Computed values

At the harmonic transition-state theory on r2SCAN+rVV10//rev-vdW-DF2 level, the reaction Ru(dmpd)2* → Ru(CH3C(CH)CHC(CH2)CH3)(dmpd)* + H* on Ru(0001) precovered with 3.8 NH per nm² (1.59 nm² cell, dmpd: 2,4-dimethylpentadienyl) (remark: the same calculation in rev-vdW-DF2 missed its lab check on clean surfaces' barriers; the barrier may be too low, as DFT didn't follow the whole path; may be too fast, as any rise to the separated fragments isn't counted) shows a log10 of the forward rate constant in s⁻¹ at 200 °C of 13.0, a log10 of the forward rate constant in s⁻¹ at 300 °C of 13.0 and a log10 of the forward rate constant in s⁻¹ at 400 °C of 13.0.